Calculated properties

Within HSE03, NaCuH2S2 in Pccm is found to have a calculated band gap of 2.80 eV.
Within RPBE, RbAgCuBr4 in P42/mmc (ε_biax = -2% in the (100) plane) is found to have a calculated band gap of 0.00 eV.